Calculated properties

Q: What does r2SCAN+rVV10 give for a surface N atom (bonded to 3 Al, and to Mo of the adsorbate; 0.1 Å above the adsorbate-free surface's top heavy atom) beside reacted MoO2Cl2 (split into ClMoO2 (on Al and N) and Cl (on Al)) on clean AlN(10-10) surface (coverage 1.08 per nm²) (remark: other products may be lower)?
A: The d_min(N–Al) is 1.86 Å, the longest N–Al bond is 1.96 Å and the distance from surface N to the bonded Mo atom of the adsorbate is 2.18 Å.